{"compound": "IGZO", "space_group": "P2/m", "system": "H interstitial defect, no cation disorder, lowest-energy geometry found on the diffusion pathway", "method": "PBEsol", "remark": "a rival form or path lies close; not checked against measurements", "P_min (q = +1, EF at VBM), lowest principal value of the elastic dipole tensor Pij (P > 0 for expansion) [eV]": 1.6, "elastic dipole P_mid (intermediate eigenvalue, positive for outward expansion of the crystal), charge +1, EF = VBM [eV]": 4.5, "largest eigenvalue of the defect force-dipole tensor at charge +1, with the Fermi level at the valence band edge (positive when the defect expands the lattice) [eV]": 10.2}
{"compound": "bare C54-TiSi2(001)", "system": "C atom (bonded to 2 C and F) of intact adsorbed hexafluorobutadiene, coverage 0.64 per nm²", "method": "r2SCAN on r2SCAN+rVV10 geometries", "remark": "the thin slab distorts; the surface is metastable, as it has a lower form; at best metastable, as a reacted form is lower", "atoms-in-molecules (AIM) charge on C in the ground state [e]": 0.85, "Bader atomic charge q(C) in the core-hole final state, hole charge counted [e]": -0.54, "increase in the adsorbate's Bader electron population with the core hole (an overestimate of the charge transfer)": 0.87}
{"compound": "PtAl", "space_group": "P213", "system": "isolated [100] nanowire with a diameter of 1.58 nm, made, wire stoichiometry Al33Pt33, 66 atoms in the 1D unit cell, temperature 300 K, axial current flow", "method": "RPBE on rescaled r2SCAN geometries", "remark": "not checked against measurements; the k-mesh may miscount a channel", "ballistic electrical conductance for a chemical potential shift of -0.2 eV [G₀]": 4.95, "ballistic electrical conductance for a chemical potential shift of -0.1 eV [G₀]": 4.11, "ballistic electrical conductance for a chemical potential shift of +0.1 eV [G₀]": 3.35, "ballistic electrical conductance for a chemical potential shift of +0.2 eV [G₀]": 4.60}
{"compound": "a free-standing (100) film of 8 cation layers cut from tetragonal (P42/nmc) HfO2", "system": "indexed on a 3.6 × 3.6 × 5.2 Å cell, 2×1 cell, bare", "method": "r2SCAN+rVV10", "remark": "not checked against measurements; the film left that phase as it relaxed, and what it became depends on the search", "mean bond distance from surface O to its 3 nearest-neighbor cations [angstrom]": 2.14, "average Bader charge on surface O atoms bonded to 3 cations [e]": -1.31}
{"compound": "layered hexagonal AlN (layers constrained to be planar) with 16.7% of all cations replaced by B, exclusively in alternate basal planes", "system": "unstrained Al40B8N48 supercell", "method": "r2SCAN+rVV10", "remark": "not checked against measurements", "cell length a [angstrom]": 3.202, "lattice parameter c [angstrom]": 4.225}
{"compound": "amorphous Al2O3 with 7.2 OH per nm²", "system": "Mo(CO)6 adsorbed on a full inhibitor layer of methanethiol (bound by MeSH + OH* → CH3S* + H2O; 4.5 per nm²), less one molecule per cell,, 1.11 nm² cell", "method": "transition-state theory on ωB97M-V//r2SCAN+rVV10", "remark": "not checked against measurements; one patch of a glass that a learned potential made; the slab has a lower form; with estimated vibrations", "kB T² d ln k_des/dT for molecular desorption at 250 °C [eV]": 0.67, "common logarithm of k_des in s⁻¹ for the molecularly adsorbed species leaving intact at 150 °C": 8.4, "common logarithm of k_des in s⁻¹ for the molecularly adsorbed species leaving intact at 250 °C": 9.9, "common logarithm of k_des in s⁻¹ for the molecularly adsorbed species leaving intact at 350 °C": 11.0}
{"compound": "a regular O atom near the interface of Al2O3 on cation-terminated In0.5Ga0.5As(001)", "system": "0.6 Å into the amorphous Al2O3 from interface 2, the lower cation-terminated (001) face of In0.5Ga0.5As against Al2O3, total charge +1, reaction: H in a bond of the channel → H on the interface's O", "method": "r²SCAN", "remark": "one path at one site in one model; the bonds that change differ from those named; only H's modes are counted; not checked against measurements", "ΔE_ZPE‡ (forward, H) [eV]": -0.074, "ZPE correction to the forward barrier (D) [eV]": -0.052, "ΔE_ZPE,rev (H) [eV]": -0.194, "ΔE_ZPE,rev (D) [eV]": -0.137, "ZPE correction to the reaction energy (H) [eV]": 0.120, "reaction-energy shift from zero-point motion for ²H [eV]": 0.085}
{"compound": "removal of CF3 from gaseous C2F5Cl to leave CF2Cl", "system": "parent molecule: chloropentafluoroethane", "method": "ωB97M-V//ωB97X-D3(BJ)", "remark": "not checked against measurements", "energy required to break the bond at T = 0 K [eV]": 4.03}
{"compound": "gas-phase dissociative electron attachment e⁻ + GaMe2(iBu) → GaMe2⁻ + iBu", "method": "r2SCAN-D4//ωB97X-D3(BJ)", "remark": "not checked against measurements", "thermochemical threshold Eth(0 K) [eV]": 1.95}
{"compound": "gas-phase dissociation Ge(vinyl)2⁻ → Ge(vinyl)⁻ + C2H3", "method": "ωB97M-V//ωB97X-D3(BJ)", "remark": "not checked against measurements", "dissociation energy at 0 K [eV]": 3.16}
{"compound": "reaction cyclo[CH(SiH2)CHCHCHCH]* → (Cp)* + SiH2* on Sc/Si-terminated ScSi(010) (axes c < a < b)", "method": "RPBE//rev-vdW-DF2", "remark": "the program warned about an electronic state", "activation energy from the adsorbed reactant [eV]": 0.27}
{"compound": "a-SiO2 (4.1 OH/nm²)", "system": "reaction O-H* + HfCl4 → O-HfCl3* + HCl at a full inhibitor layer of (3-aminopropyl)triethoxysilane (bound by APTES + H* → SiC7H18NO2* + C2H6O; 1.4 per nm²), 1.45 nm² supercell, gas pressure 10 Pa", "method": "transition-state theory on HSE06-D3(BJ)//r2SCAN+rVV10", "remark": "not checked against measurements; from a constrained structure, not a true saddle; one patch of a glass that a learned potential made; the products lie above the transition state; the slab has a lower form; with estimated vibrations", "Arrhenius Ea of the reaction from the adsorbed state at 250 °C [eV]": 0.05, "log k (base 10, k in s⁻¹) for the surface reaction from the adsorbed state at 250 °C": 12.6, "log10 of the reactive sticking coefficient at 250 °C": 0.0}
{"compound": "ordered GeSe0.75S0.25", "space_group": "P-1", "system": "As dopant on a Se site, alloy with ordered site occupancy, 2i crystallographic site with 3 adjacent germanium atoms, 2.57 Å away on average", "method": "HSE06", "remark": "may be too deep; not checked against measurements", "acceptor level (−/0) above Ev [eV]": 0.16, "acceptor level (−/0) below Ec [eV]": 1.30}
{"compound": "gaseous MoCl5(NHMe2)⁻", "system": "triplet, anion of: pentachloro(dimethylamine)molybdenum", "method": "ωB97M-V//ωB97X-D3(BJ)", "remark": "the singlet is spin-contaminated, so the true gap is probably about twice this", "singlet energy relative to the triplet (without ZPE) [eV]": 0.35}
{"compound": "β-gallium(III) oxide", "space_group": "C2/m", "system": "Li dopant on a Ga site complexed with a Li dopant on a Ga site, energetically preferred configuration in each charge state", "method": "HSE06", "remark": "the pair may not be bound; the supercell may bias an open shell's anisotropy; its two charges lie on unlike sites or axes; not checked against measurements", "Fermi level above EV at which the stable charge state changes between -1 and -3, for a hydrostatic volume change of -1.5% [eV]": 2.175, "Fermi level above EV at which the stable charge state changes between -1 and -3, for a hydrostatic volume change of +1.5% [eV]": 2.187, "thermodynamic transition level ε(-1/-3) relative to the valence band maximum under -2% biaxial strain in the (001) plane [eV]": 2.041, "thermodynamic transition level ε(-1/-3) relative to the valence band maximum under +2% biaxial strain in the (001) plane [eV]": 2.200, "thermodynamic transition level ε(-1/-3) relative to the valence band maximum, uniaxial stress along [100] giving -1% strain [eV]": 2.119, "thermodynamic transition level ε(-1/-3) relative to the valence band maximum, uniaxial stress along [100] giving +1% strain [eV]": 2.240}
{"compound": "the gas-phase dissociation nBuSH⁺ → CH3CH2CH2CH2S + H⁺", "system": "parent molecule: 1-butanethiol", "method": "ωB97M-V//ωB97X-D3(BJ)", "remark": "not checked against measurements", "dissociation energy at 0 K [eV]": 8.16}